1. wurtzite AlN with Sc on 33.3% of the cation sites, with the dopants confined to every second basal plane, stress-free, Al32Sc16N48 cell: r2SCAN+rVV10 ε⊥^S (static, E ⊥ c) 9.61, static relative permittivity εr along c at constant strain 11.42